Computed values

| Formula | Symmetry | Functional | Remark | Mixing enthalpy with respect to I4/mcm SrTiO3 and I4/mcm BaTiO3 [meV per atom] |
|---|---|---|---|---|
| BaSrTi2O6 | Fm-3m | DFT (PBE) | doubtful: the cell and its end members may not have kept one structure | 6.651 |